First-principles data

HCOOH* + F* → HCOO* + HF* on Pt(111) was studied in harmonic transition-state theory on optB88-vdW//rev-vdW-DF2 (remark: the same calculation in rev-vdW-DF2 missed its lab check on barriers), where its log10 of the backward rate constant in s⁻¹ (300 °C, per site at unit coverages) equals 6.5.
the reaction Ru(PhEt)(chd)* → Ru(cyclo[CH2CHCHCHCHCH])(PhEt)* + H* on Ru(0001) (PhEt: ethylbenzene, chd: 1,3-cyclohexadiene) was studied in harmonic transition-state theory on optB88-vdW//rev-vdW-DF2 (remark: the same calculation in rev-vdW-DF2 missed its lab check on barriers; an adsorbate's ring lies on the surface, and has nearly left its metal), where its log10 of the backward rate constant in s⁻¹ (300 °C, per site at unit coverages) equals -13.5.
the reaction MoO2I2* + Al* → MoO2I* + AlI* on Mo(111) was studied in harmonic transition-state theory on rev-vdW-DF2 (remark: this method missed its lab check on barriers; a pose with a barely broken bond is lower; the barrier may be far too high, as the path may not begin at the reactant's lowest pose), where its log10 of the backward rate constant in s⁻¹ (300 °C, per site at unit coverages) equals 8.4.
Within harmonic transition-state theory on rev-vdW-DF2, SiH₂I₂* → SiHI₂* + H* on NiSi(111) (Ni/Si-terminated) with 1.3 nm⁻² of preadsorbed N,N'-diisopropylacetamidinate (1.54 nm² cell, iPr-amd: N,N'-diisopropylacetamidinate) (remark: this method missed its lab check on clean surfaces' barriers) is found to have a log10 of the backward rate constant in s⁻¹ (300 °C, per site at unit coverages) of 1.3.
the elementary step SiH₃Cl(ads) → SiH₃(ads) + Cl(ads) on CsCl-structured RuSi(110) terminated by both Ru and Si, at Ru precoverage of 16.5 nm⁻² (0.97 nm² cell) was studied in harmonic transition-state theory on RPBE//rev-vdW-DF2 (remark: the surface itself rearranges; the program warned about an electronic state; only an estimate, as no saddle converged; may be too fast, as any rise to the separated fragments isn't counted; a reactant or product has no intact minimum), where its log10 of the backward rate constant in s⁻¹ (300 °C, per site at unit coverages) equals -8.5.
Within harmonic transition-state theory on rev-vdW-DF2, the reaction Ir(MeCp)(chd)* + O* → Ir(cyclo[CH2CHCHCHCHCH])(MeCp)* + OH* on Ir(100) (chd: 1,3-cyclohexadiene) (remark: this method missed its lab check on barriers; a bond is so stretched that an adsorbate may be little more than its pieces; an adsorbate's ring lies on the surface, and has nearly left its metal; DFT didn't follow the whole path) is found to have a log10 of the backward rate constant in s⁻¹ (300 °C, per site at unit coverages) of -2.8.
the reaction SiH₃Cl* → SiH₃* + Cl* on Co/Si-terminated CoSi(100) precovered with 8.5 Cl per nm² (1.17 nm² cell) was studied in harmonic transition-state theory on RPBE//rev-vdW-DF2 (remark: the surface itself rearranges; the layer rearranges into a higher form than its reference, and a lower one may exist; the saddle has no imaginary mode on a rigid slab), where its log10 of the backward rate constant in s⁻¹ (300 °C, per site at unit coverages) equals -5.3.